Computed values

Crystal  Symmetry  Functional  Remark  Result
ZrTi<sub>3</sub>Pd<sub>2</sub>  P4mm, tetragonal  r²SCAN  -  average net Bader charge per Zr atom 0.52 e; average net Bader charge per Ti atom 0.86 e; average net Bader charge per Pd atom -1.47 e
Tl<sub>2</sub>RhBr<sub>6</sub>  Fm-3m, cubic  r2SCAN+rVV10  -  magnetization M 0.11 μB per atom
Y<sub>2</sub>Pt<sub>8</sub>As  Amm2, orthorhombic  r²SCAN  metallic, and in good metals electrons carry most of the heat  Pugh's ratio B/G 3.12; longitudinal elastic wave velocity (v<sub>l</sub>) 4.00 km s⁻¹; shear wave velocity 1.90 km s⁻¹; average sound speed v<sub>avg</sub> 2.13 km s⁻¹; θ<sub>Debye</sub> 241 K; glass limit of κ<sub>lat</sub> 0.62 W/(m K)
Ca2Cu4SnAs3  P-4m2  r²SCAN  -  average net Bader charge per Ca atom 1.44 e; average net Bader charge per Cu atom -0.05 e; average net Bader charge per Sn atom 0.08 e; average net Bader charge per As atom -0.92 e
La8Ge3AsTe4  R-3m  r2SCAN+rVV10  -  unscreened Drude plasma energy 2.35 eV; smallest principal Drude plasma energy ħω_p 2.28 eV; energy of the lowest plasmon mode 0.60 eV; width of the transparency window above the plasmon 0.04 eV; percentage of solar radiation absorbed by an opaque slab 66 %; luminous transmittance T<sub>lum</sub> for a 10 nm thin film 47 %
UNpGa  P-1  r²SCAN  -  DOS at the Fermi level 1.21 per eV per atom
ScCo<sub>4</sub>Ga<sub>3</sub>  P4/mmm, tetragonal  r²SCAN  -  per-atom electron population of the occupied Ga(4p) states 2.5; barycentre of the filled part of the Ga 4p band referenced to the Fermi energy -3.86 eV
Ca<sub>2</sub>Au<sub>3</sub>Zn  Cm, monoclinic  r²SCAN  -  E<sub>form</sub> -0.73 eV atom⁻¹